DFT results

MACE-MPA-0 (machine-learned potential) predicts that monoclinic AuInSn [Cm] ((001) in-plane biaxial strain of +3%, no out-of-plane cell relaxation) has an energy relative to the unstrained cell of 17.08 meV/atom and a mean in-plane stress, positive in tension of 3.264 GPa.
rigid-ion Morse (force field) gives SnGeSi2O8 [P2/m] (+2.4% biaxial strain in the (001) plane) an energy relative to the unstrained cell of 15.10 meV/atom and a mean in-plane stress, positive in tension of 10.37 GPa.
SevenNet-0 (machine-learned potential) predicts that monoclinic CdP$_4$ [P2$_1$/c] (+0.75% uniaxial strain parallel to [001]) has an energy relative to the unstrained cell of 0.111 meV/atom and a uniaxial stress, positive in tension of 0.237 GPa.
CHGNet 0.3.0 (machine-learned potential) predicts that monoclinic CrPtO$_2$ [C2/m] ((010) plane strained biaxially by -1%) (remark: doubtful) has an energy relative to the unstrained cell of 1.660 meV/atom and a mean in-plane stress, positive in tension of -2.325 GPa.
rev-vdW-DF2 gives hexagonal WMoTe$_4$ [P$\bar{6}$m2] ((0001) plane strained biaxially by -1.5%) (remark: doubtful) an energy relative to the unstrained cell of 5.747 meV/atom.
DFT-PBE predicts that HfSnTe4 [I-4] (-1.2% biaxial strain in the (001) plane) has an energy relative to the unstrained cell of 0.364 meV/atom and a mean in-plane stress, positive in tension of -0.087 GPa.
PET-OMAD-S (machine-learned potential) predicts that rhombohedral Hf$_4$C$_3$N [R$\bar{3}$m] ((0001) in-plane biaxial strain of +1%, no out-of-plane cell relaxation) has an energy relative to the unstrained cell of 4.237 meV/atom and a mean in-plane stress, positive in tension of 5.516 GPa.
PET-OMat-S (machine-learned potential) predicts that a two-dimensional (2D) nanosheet of SnCuO$_2$ (uniaxial ε = +1.6% along the shortest lattice translation) has an energy relative to the unstrained cell of 1.316 meV/atom and a uniaxial stress, positive in tension of 0.714 N/m.